{"compound": "am-InGaZnO4", "system": "In atom (neighbours O at 2.12, 2.14, 2.21 and 2.31 Å; H at 1.80 Å; nearest metal In at 3.14 Å; 1.8 Å from the defect) at an O vacancy holding one H (charge -1; as H on metal; the missing O was bonded to 2 In and 2 Zn; nearest metals In at 2.0 Å, Zn at 2.0 Å, In at 2.5 Å, Zn at 2.8 Å and Ga at 3.6 Å)", "method": "LAK ΔSCF on r2SCAN geometries", "remark": "not checked against measurements; a learned potential made the glass; it may ionize in a larger cell; metals trap two of the electrons, and in HSE06 such forms are almost never as stable as charge +1; without the cell's charged background, about 0.2 eV higher per unit of positive charge", "In 3d core-level shift (CLS) from the mean In binding energy in the pristine film [eV]": 0.34}
{"compound": "am-In2O3", "system": "In atom (neighbours O at 2.04, 2.08, 2.19, 2.19 and 2.33 Å; nearest metal In at 3.17 Å; 2.91 Å from the defect) at interstitial H (charge +1; as a hydroxyl; nearest metals In at 2.6 Å, In at 2.8 Å, In at 2.9 Å, In at 3.2 Å and In at 3.3 Å)", "method": "HSE06 ΔSCF on r2SCAN geometries", "remark": "not checked against measurements; a learned potential made the glass; without the cell's charged background, about 0.2 eV higher per unit of positive charge", "In 3d core-level shift (CLS) from the mean In binding energy in the pristine film [eV]": 0.07}